| compound | space group | theory | remark | mixing energy relative to LiH₃O₂ and LiH₃S₂ in the C2/m structure [meV per atom] |
|---|---|---|---|---|
| Li2H6SO3 | Amm2 | HSE06+D3 | doubtful: the cell and its end members may not have kept one structure | 17.02 |